Task: estimate the r2SCAN result for a freestanding sheet of NbTe2.
Answer: lowest optical phonon at the zone centre (negative if imaginary) 95.03 cm⁻¹

Task: estimate the PET-OMat-S (machine-learned potential) result for Sn4SSeTe2 (space group P2/m, no. 10).
Answer: lowest optical phonon at the zone centre (negative if imaginary) -55.61 cm⁻¹

Q: What does GFN1-xTB (tight binding) give for B8 AlP (+1% biaxial strain in (0001), no Poisson relaxation)?
A: The lowest optical phonon at the zone centre (negative if imaginary) is 132.8 cm⁻¹.

Q: What does GFN1-xTB (tight binding) give for AgI-IV (biaxial ε∥ = +3%, (001) plane) (remark: doubtful: it relaxed to a cell whose proportions differ from the given one's by over 8%)?
A: The lowest optical phonon at the zone centre (negative if imaginary) is -36.30 cm⁻¹.

Task: estimate the rVV10 result for BN (space group P-6m2, no. 187) (biaxial ε∥ = +3%, (0001) plane).
Answer: lowest optical phonon at the zone centre (negative if imaginary) 52.59 cm⁻¹

Q: What does PET-OMat-S (machine-learned potential) give for SrVP2 (space group I4/mmm, no. 139)?
A: The lowest optical phonon at the zone centre (negative if imaginary) is -364.2 cm⁻¹.

Q: What does PBEsol give for Cs4SnS4 (space group P-43m, no. 215)?
A: The lowest optical phonon at the zone centre (negative if imaginary) is 29.78 cm⁻¹, the mean electronic relative permittivity is 3.865, the long-wavelength refractive index (mean over directions) is 1.966 and the birefringence (extraordinary less ordinary index) is 0.000.

Q: What does SevenNet-0 (machine-learned potential) give for GeHfO3 (space group I4/m, no. 87)?
A: The lowest optical phonon at the zone centre (negative if imaginary) is -172.1 cm⁻¹.